Computed values

Q: What does DFT-PBEsol give for Ni2Zr2Ge3 (Cmcm) (remark: without LO-TO splitting)?
A: The highest Γ-point phonon frequency is 311 1/cm.

Task: estimate the DFT-PBEsol result for FeRuCo6Ni6 (Amm2).
Answer: DOS within ~0.4 eV of EF 1.251 states/eV per atom, spin polarization near the Fermi level -35.72 %, largest on-site spin moment 2.210 μB and energy of mixing ΔE_mix (reference states: RuCo3Ni3 and FeCo3Ni3, both in space group I4mm) 4.471 meV atom⁻¹

Task: estimate the HSE03 result for Fe2Au4Pd3 (C2/m).
Answer: DOS within ~0.4 eV of EF 0.331 states/eV per atom, spin polarization near the Fermi level -20.18 % and largest on-site spin moment 3.645 μB

Task: estimate the SOGGA11 result for IrPtSi (P4/nmm).
Answer: theoretical band gap 0.0 eV

Q: What does r²SCAN+rVV10 give for substitutional phosphorus on the selenium site (P_{Se}) (next to 3 Ti) in TiSn2S2Se4 (P-3m1) (1 in 16) (remark: doubtful: the moment doesn't fit the electron count, so bands are partly filled on this k-mesh)?
A: The M_tot per cell is 0.556 μB and the largest on-site spin moment is 0.092 μB.

Q: What does PET-OMat-S (machine-learned potential) give for Ru4CoAl5 (P4/mmm)?
A: The cell volume per atom is 13 Å3/atom.

Q: What does DFT-PBEsol give for a MgSnFeF6(100) slab (C2) (7.9 Å film)?
A: The ionization energy is 3.9 eV.

Task: estimate the DFT-r2SCAN result for WTi2SiC4 (Pm).
Answer: mean W–neighbor distance (4 nearest neighbors) 2.026 Å